Q: What does r²SCAN give for rhombohedral SnPd3Sc4 (R-3m)?
A: The reflectivity at 450 nm is 35 %, the reflectivity at 550 nm is 38 %, the reflectivity at 633 nm is 46 % and the reflectivity at 650 nm is 47 %.

Q: What does r2SCAN+rVV10 give for orthorhombic Au2Sr2Sb (Immm)?
A: The density of states at the Fermi level is 0.40 per eV per atom.

Task: estimate the r²SCAN result for monoclinic Sn2AuBa6 (P2_1/c).
Answer: heat of formation -0.6 eV atom⁻¹

Task: estimate the r²SCAN result for monoclinic calcium metasilicate (P2_1/c).
Answer: electron density-of-states effective mass 0.47 m0, effective DOS Nc (T = 300 K) 8.1e+18 cm⁻³, energy separation to the next conduction band 0.88 eV, valence-band hole effective mass 7.4 m0, density-of-states mass md* for holes 8.7 m0 and effective valence band density of states (300 K) 6.5e+20 cm⁻³

Task: estimate the r²SCAN result for Ti2Ga3 (Fdd2).
Answer: resistivity × MFP, worst axis 24.6 ×10⁻¹⁶ Ω m²

Q: What does r²SCAN give for HfNi5P2 (Immm)?
A: The reflectivity at 450 nm is 39 %, the reflectivity at 550 nm is 50 %, the reflectivity at 633 nm is 54 % and the reflectivity at 650 nm is 55 %.

Q: What does r2SCAN+rVV10 give for tetragonal Ni5GeSe2 (I4/mmm)?
A: The hyperbolic bandwidth is 0.00 eV and the absorptive part ε2 of the interband dielectric function averaged from 800 to 2500 nm is 33.

Q: What does r2SCAN+rVV10 give for hexagonal AlK3Cs6Sb4 (P6_3/mmc)?
A: The EFG Vzz (Cs) is 6.68 ×10²¹ V/m², the asymmetry parameter of the electric field gradient at Cs is 0.11, the unsigned quadrupole coupling constant (QCC) of Cs is 0.554 MHz, the highest zero-field quadrupole resonance frequency of the Cs nuclei is 0.119 MHz, the EFG Vzz (K) is -1.89 ×10²¹ V/m² and the asymmetry parameter of the electric field gradient at K is 0.25.

Task: estimate the r²SCAN result for monoclinic Sn3RhBa3 (C2/m).
Answer: shortest Rh–Sn distance 2.67 Å, shortest Sn–Sn bond length 2.99 Å, shortest Ba–Rh distance 3.45 Å and shortest Ba–Sn distance 3.46 Å

Task: estimate the r²SCAN result for the Mössbauer hyperfine parameters of 193Ir in tetragonal IrRhZrY (P4mm).
Answer: Ir isomer shift relative to Ir metal 1.52 mm/s

Q: What does r²SCAN give for monoclinic InS2BrO8 (C2/m)?
A: The [101]-direction electron mass is 0.39 m0 and the electron effective mass along b is 1.0 m0.

Task: estimate the r²SCAN result for cubic Be13Gd (Fm-3c).
Answer: bare plasma frequency ωpl 3.50 eV, √⟨v_F²⟩ 5.10 ×10⁵ m/s and ρ·λ 22.0 ×10⁻¹⁶ Ω m²